Calculated properties

| Crystal | Symmetry | Method | Bulk modulus B [GPa] | expt. |
|---|---|---|---|---|
| Ir3Zn | Imm2, No. 44 | DFT-r2SCAN | 300 | - |
| Co3CuSc4 | P4/mmm, No. 123 | DFT-r2SCAN | 99 | - |
| Hg2NpO4 | P21/c | r2SCAN+rVV10 | 52 | - |
| AlCaCu2 | R-3m, No. 166 | DFT-r2SCAN | 79 | - |
| BaMg3Pt2 | C2/m | DFT-r2SCAN | 59 | - |
| B2HfNi5O10 | Pnma, No. 62 | r2SCAN+U | 179 | - |
| SrIrAl4Si2 | P4/mmm | DFT-r2SCAN | 99 | - |
| MoNbTa | Fmm2, No. 42 | DFT-r2SCAN | 210 | MoNbTa (bcc, Im-3m): bulk modulus = 174 GPa (polycrystal, as laser-clad deposit, some gas porosity) |
| X2-scandium oxyorthosilicate | - | DFT-r2SCAN | 134 | - |
| IrSiTe | Pbca, No. 61 | DFT-r2SCAN | 146 | - |
| Co5Pt7 | Cm | DFT-r2SCAN | 221 | - |
| Zn3Zr4 | P6/mmm, No. 191 | DFT-r2SCAN | 103 | - |
| Y2Si3O3N4 | P-421m | r2SCAN+rVV10 | 174 | - |
| MnRhSi | Pnma, No. 62 | DFT-r2SCAN | 156 | - |
| Al6Mg4O13 | I-43m, No. 217 | DFT-r2SCAN | 115 | - |
| B6Lu2Rh9 | P6/mmm, No. 191 | DFT-r2SCAN | 223 | - |